hybrid DFT (HSE06) predicts that vanadium at an interstitial site in Si (charge +1, spin 2, about D2d symmetry, nucleus: Si with 4 Si at 2.35 to 2.36 Å, 5.95 Å from the atom with the most spin, mean of 8 alike) (remark: the ground state is unsure; the isotropic part lacks core polarization) has an isotropic ²⁹Si hyperfine coupling a of -2.66 MHz and an axial ²⁹Si hyperfine coupling b (A∥ = a + 2b) of -0.17 MHz.